DFT results

formula, system, functional, remark, ε(-2/-3) − E_VBM (monolayer WSe2) [eV]
a Se vacancy with added H near the interface of amorphous HfO2 on monolayer WSe2, 1.6 Å into the monolayer WSe2 from interface 1, HISS, one site in one model; one charge is only metastable; includes a wider rearrangement of the stack; its depth differs with its charge; the same calculation in HSE06 missed its lab check, 2.05